DFT results

r2SCAN+rVV10 run on Fm-3m SrF2(111) on P63/mmc Co(0001) (remark: this method missed its lab check) finished: out-of-plane ε∞ of the film = 2.18
r2SCAN+rVV10 with HSE06 band edges run on WTeSe on Mo0.25W0.75Se2 (remark: this method failed a lab check: barrier for holes) finished: valence-band offset (Mo₀.₂₅W₀.₇₅Se₂ minus WTeSe) = 0.045 eV